Computed values

1. α-GaN, manganese replacing gallium next to calcium replacing gallium (MnGa–CaGa), charge state +1, S = 1, approximately Cs symmetry: r²SCAN on HSE06 geometries total spin population on the Ca atoms 0.01 electrons, total spin population on the Ga atoms 0.11 electrons, total spin population on the Mn atoms 1.91 electrons, total spin population on the N atoms -0.02 electrons
2. baddeleyite (ZrO₂), oxygen vacancy next to calcium replacing zirconium (VO–CaZr), q = +1, S = 1/2, 3-fold coordinated O site with a mean Zr–O distance of 2.09 Å, approximate C1 symmetry: DD-PBE0 on HSE06 geometries (remark: this charge is never the stable one) total spin population on the Ca atoms 0.00 electrons, total spin population on the O atoms 1.03 electrons, total spin population on the Zr atoms -0.03 electrons